Simulation summary

Formula & Symmetry & lab value & Theory & Independent-particle birefringence Δn in the long-wavelength limit & Independent-particle refractive index in the long-wavelength limit \\
\hline
tin selenohypodiphosphate (Sn$_{2}$P$_{2}$Se$_{6}$) & P2$_{1}$/c & - & r2SCAN+rVV10 with independent particles and HSE06's gap, at long wavelengths & 0.083 & 3.15 \\
stannous oxide (SnO) & P2$_{1}$/c & SnO (P4/nmm): refractive index 2.78 (at 589 nm) & r2SCAN with independent particles and HSE06's gap, at long wavelengths & 0.102 & 2.38 \\